compound & system & functional & remark & result \\
\hline
tantalum on the Al sublattice at the Σ3 (112)[1-10] symmetric tilt grain boundary in NiAl with the CsCl structure & 2.49 solute atoms per nm² & r²SCAN + Landauer transport & this method missed its lab check on pure metals' clean boundaries; may not be converged & change in specific resistance relative to the clean grain boundary 0.371 fΩ m²; ASR (area-specific resistance) 0.661 fΩ m²; 1 − T̄ (T̄ = mean electron transmission probability) 40.9 %; Landauer G/A 0.6184 ×10¹⁵ S/m² \\
interstitial C at the Σ9 (221)[1-10] symmetric tilt grain boundary in CsCl-type RuAl & 3.75 solute atoms per nm² & LAK + Landauer transport & the same calculation in r2SCAN missed its lab check on pure metals' clean boundaries; the solute changed the boundary's structure; may not be converged & change in specific resistance relative to the clean grain boundary 0.665 fΩ m²; ASR (area-specific resistance) 1.57 fΩ m²; 1 − T̄ (T̄ = mean electron transmission probability) 68.3 %; Landauer G/A 0.4363 ×10¹⁵ S/m² \\
Al at the Σ9 (221)[1-10] symmetric tilt grain boundary in fcc Ir & substituting for Ir, 4.51 solute atoms per nm² & PBEsol + Landauer transport & the same calculation in r2SCAN missed its lab check on pure metals' clean boundaries; may not be converged & change in specific resistance relative to the clean grain boundary 0.326 fΩ m²; ASR (area-specific resistance) 0.936 fΩ m²; 1 − T̄ (T̄ = mean electron transmission probability) 64.9 %; Landauer G/A 0.6932 ×10¹⁵ S/m² \\
O at the asymmetric 52.2° grain boundary (3 -4 0)/(2 -11 10) (Σ75) in bcc W & lowest arrangement found, 2.66 solute atoms per nm² & PBEsol + Landauer transport & the same calculation in r2SCAN missed its lab check on pure metals' clean boundaries; the solute changed the boundary's structure; a lower structure may exist & change in specific resistance relative to the clean grain boundary 0.1 fΩ m²; ASR (area-specific resistance) 1.58 fΩ m²; mean reflection coefficient for electrons arriving from the (3 -4 0) grain 58.2 %; mean reflection coefficient for electrons arriving from the (2 -11 10) grain 58.8 %; Landauer G/A 0.3704 ×10¹⁵ S/m² \\
O-doped Σ5 (310)[001] symmetric tilt grain boundary in fcc Rh & interstitial, 4.38 solute atoms per nm² & r²SCAN + Landauer transport & this method missed its lab check on pure metals' clean boundaries; the solute changed the boundary's structure; the functionals differ widely on the added resistance; may not be converged & change in specific resistance relative to the clean grain boundary 0.037 fΩ m²; ASR (area-specific resistance) 0.562 fΩ m²; 1 − T̄ (T̄ = mean electron transmission probability) 57.1 %; Landauer G/A 1.016 ×10¹⁵ S/m² \\
fcc Cu Σ5(001) twist GB with Mg solute & substituting for Cu, 1.56 solute atoms per nm² & PBEsol + Landauer transport & the same calculation in r2SCAN missed its lab check on pure metals' clean boundaries; may not be converged & change in specific resistance relative to the clean grain boundary 0.011 fΩ m²; ASR (area-specific resistance) 0.171 fΩ m²; 1 − T̄ (T̄ = mean electron transmission probability) 16.0 %; Landauer G/A 0.9328 ×10¹⁵ S/m² \\
B at the (10-13)[1-210] symmetric tilt grain boundary in hcp Ru & interstitial, 1.5 solute atoms per nm² & PBEsol + Landauer transport & the same calculation in r2SCAN missed its lab check on pure metals' clean boundaries; may not be converged & change in specific resistance relative to the clean grain boundary 0.012 fΩ m²; ASR (area-specific resistance) 0.332 fΩ m²; 1 − T̄ (T̄ = mean electron transmission probability) 36.8 %; Landauer G/A 1.107 ×10¹⁵ S/m² \\
Cl solutes at the coherent Σ3 (112) twin, tilt axis [1-10], in bcc Mo & substituting for Mo, 8.22 solute atoms per nm² & LAK + Landauer transport & the same calculation in r2SCAN missed its lab check on pure metals' clean boundaries; the solute changed the boundary's structure & change in specific resistance relative to the clean grain boundary 0.439 fΩ m²; ASR (area-specific resistance) 1.11 fΩ m²; 1 − T̄ (T̄ = mean electron transmission probability) 56.0 %; Landauer G/A 0.5063 ×10¹⁵ S/m² \\